CCSD(T)//ωB97X-D3(BJ) gives gaseous CCl2Br2 (name: dibromodichloromethane) a vertical ionization energy of 10.59 eV.
r²SCAN+rVV10 gives a heterobilayer with WS$_2$ on top of polar CuBiP$_2$S$_6$ (2×2 on 1×1 supercell, polar layer strained to match, on reversing its polarization from pointing away from WS$_2$ to pointing toward it) (remark: not checked against measurements) a change in energy of -1.36 meV/Å², a change in the electrostatic potential step (vacuum above minus below) of 0.558 V and a change in the mean electrostatic potential at WS2's atoms relative to the polar layer's of 0.282 V.
r2SCAN meta-GGA gives an O atom (bonded to 2 Ga and 1 Zn; 2.69 Å from the defect) at an O vacancy (charge +2; the missing O was bonded to 1 Ga and 2 Zn; nearest metals Zn at 2.1 Å, Zn at 3.1 Å, Zn at 3.3 Å, Zn at 3.4 Å and In at 3.4 Å) in low-density a-InGaZnO$_4$ model with ρ = 5.24 g·cm⁻³ (remark: not checked against measurements; a learned potential made the glass; includes a lasting rearrangement of the glass; without the cell's charged background, about 0.2 eV higher per unit of positive charge; with the core hole its sign may differ) an initial-state O 1s binding-energy shift (relative to its element's mean in the defect-free film) of 0.24 eV and an initial-state O 1s binding-energy shift (relative to the same atom without the defect) of 0.18 eV.
r²SCAN+rVV10 predicts that the reaction Cl(g) → Cl(surface) on Ir(111), with a quarter layer of O in fcc hollows (2×2), after adsorbing 7.9 Cl per nm² (1.02 nm² supercell) (remark: this method missed its lab check) has a mean reaction energy (from zero up to this coverage) of -2.72 eV.
r²SCAN+rVV10 predicts that silicon-doped wurtzite Al$_{0.75}$Sc$_{0.25}$N (6.25% of the cation sites) with 2.08% compensating cation vacancies ((0001) film, -3% biaxial strain, one Al$_{32}$Sc$_{12}$Si$_3$N$_{48}$ SQS, single-domain) (remark: not checked against measurements) has an elastic constant C11 of 355 GPa, an elastic constant C12 of 174 GPa, an elastic constant C13 of 125 GPa, an elastic constant C33 of 315 GPa and an elastic constant C44 of 79 GPa.
rev-vdW-DF2 predicts that the band of the symmetric Si-Cl stretch of Cl bonded to Si (mixed with the Si-Si stretch of SiH bonded to two Cl and Si; one mode per cell) at the reacting site after the step SiH2Cl2(g) → SiHCl2* + H* (at two bonded surface atoms (bare Si and bare Si)) on otherwise H-covered Si(110) (1.3 nm² cell) (remark: the product may have lower forms) has a mean length of the stretching bonds of 2.076 Å.
transition-state theory on r²SCAN+rVV10 (no better than guessing on published processes) gives the initial uptake of MoCl5 after the inhibitor acetylacetone (enol) (100 Pa; a full layer wherever it stays) on bare Mo(110) versus hydroxylated monoclinic ZrO2(-111), with 4.5 bridging OH per nm² (precursor at 10 Pa) (remark: this method missed its lab check on sticking probabilities; first steps on ideal surfaces, not a film's selectivity; the limits are for a further step that takes 1 s or no time; this approach missed its lab check on selectivity; uptake on Mo(110) is rough; uptake on ZrO2 may be too high) a lower limit of log10 of the uptake rate on Mo(110) over that on ZrO2 (250 °C) of 6.8, a lower limit of log10 of the uptake rate on Mo(110) over that on ZrO2 (400 °C) of -0.2, a lower limit of log10 of the uptake rate on Mo(110) over that on ZrO2 (550 °C) of -2.7, a upper limit of log10 of the uptake rate on Mo(110) over that on ZrO2 (250 °C) of 16.6, a upper limit of log10 of the uptake rate on Mo(110) over that on ZrO2 (400 °C) of 13.9 and a upper limit of log10 of the uptake rate on Mo(110) over that on ZrO2 (550 °C) of 11.5.
optB88-vdW//rev-vdW-DF2 gives an adlayer of C$_2$H$_4$ on silicon-terminated RhSi (011) of MnP prototype (lattice constants b < a < c) (supercell area of 1.58 nm²) (remark: not checked against measurements; a forced packing, past saturation; lies above a mixture of thinner and denser layers in rev-vdW-DF2) a mean adsorption energy per adsorbate (negative if bound) (5.7 per nm²) of -0.79 eV.
RPBE ΔSCF on r²SCAN+rVV10 geometries predicts that a C atom (in C6H15NSi; bonded to 3 H and C; one of 3 alike) of reacted SiH3(NiPr2) (split into C6H16NSi (on W) and H (on W)) on bare W(110) (coverage 0.88 per nm²) (remark: its lab check passed, but had no case like this; other products may be lower; the hole is probably overscreened in this small cell; a charge-transfer final state, so the main line may lie higher) has a core-level C 1s binding energy (from the Fermi level, calibrated to one measured line) of 285.24 eV.
r²SCAN+rVV10 gives the etch step *Hf + *OH + HF(g) → *Hf-F + H2O(g) (HF turning OH into H2O; once the site has reacted with 1 HF) on bare m-HfO$_2$($\bar{1}$11) surface (1.31 nm² supercell) (remark: not checked against measurements; no saddle was found; the barrier from the intact adsorbed state is unknown) an activation barrier (from the start of the path) of 0.00 eV and an overall barrier (largest rise from any state to a later one, desorption included) of 0.85 eV.
r2SCAN meta-GGA predicts that interstitially incorporated Ru in amorphous Ru$_{50}$Ti$_{50}$ (atom relaxed after insertion at the largest voids, unweighted mean over sites) (remark: not checked against measurements; a learned potential made the glass; the glass settled further at some sites) has a solution energy (against bulk Ru) of -0.36 eV.
binary-encounter-Bethe (BEB) theory on Hartree-Fock orbitals with an ωB97M-V threshold gives gaseous Hf(NMe2)3 (name: tris(dimethylamido)hafnium) (remark: not checked against measurements; Hartree-Fock's electronic state may differ from DFT's) a total electron-impact ionization cross section at 50 eV of 26.6 Å², a total electron-impact ionization cross section at 70 eV of 28.1 Å², a total electron-impact ionization cross section at 100 eV of 27.3 Å², a total electron-impact ionization cross section at 200 eV of 21.6 Å², a total electron-impact ionization cross section at 500 eV of 12.7 Å² and a total electron-impact ionization cross section at 1000 eV of 7.68 Å².
r²SCAN+rVV10 predicts that lone Re atom on a substrate-free h-BN monolayer having a single vacancy at an B site (at the site where it adsorbs) (remark: this method missed its lab check) has a distance from the sheet's mid-plane of 1.17 Å.
ωB97M-V//ωB97X-D3(BJ) gives the gas-phase dissociative electron attachment e⁻ + Mn(OH)(CO)3 → Mn(OH)(CO)2⁻ + CO (remark: not checked against measurements; the double hybrid and the other functionals disagree; a ground state's spin is unsure; spin-contaminated) a thermochemical threshold energy at 0 K of -0.31 eV.
collision theory for hard spheres 5 Å across predicts that the ligand redistribution GaF$_3$(g) + Al(CH$_3$)$_2$Cl(g) → GaClF$_2$(g) + Al(CH$_3$)$_2$F(g) (remark: not checked against measurements; no saddle was found, and the real rate may be far lower; the pair may be trapped as a complex) has a log10 of an upper bound on the rate constant in cm³ molecule⁻¹ s⁻¹ (100 °C, high-pressure limit) of -9.5, a log10 of an upper bound on the rate constant in cm³ molecule⁻¹ s⁻¹ (200 °C, high-pressure limit) of -9.5, a log10 of an upper bound on the rate constant in cm³ molecule⁻¹ s⁻¹ (300 °C, high-pressure limit) of -9.4 and a log10 of an upper bound on the rate constant in cm³ molecule⁻¹ s⁻¹ (400 °C, high-pressure limit) of -9.4.
ωB97M-V/C-PCM//B3LYP-D4 predicts that the aqueous oxidation of the Ge-Si bond of GeH-Si at a corner of a ten-atom cage cut from silicon and capped with H, as on a (111) face, with Si elsewhere (a cluster model of SiGe) by H2O2 (3 extra explicit H2O, [etchant] = 1 M, multistep oxidation pathway) (remark: this method missed its lab check) has a Gibbs energy of the reactant complex relative to the separated reactants (25 °C) of 38.0 kJ/mol, a Gibbs energy of the intermediate relative to the separated reactants (with the bond whole, 25 °C) of 106.2 kJ/mol, a Gibbs energy of the second transition state relative to the separated reactants (Ge-O forms, Ge-Si breaks, O-O breaks and 2 H transfers, 25 °C) of 137.3 kJ/mol and a Gibbs energy of the product complex relative to the separated reactants (25 °C) of -369.5 kJ/mol.